Al<sub>3</sub>GaN<sub>4</sub> (P-43m) by rSCAN (remark: doubtful: it includes the strain energy of another functional's geometry) -> E<sub>mix</sub> (ref. GaN and AlN, both F-43m) 0.231 meV per atom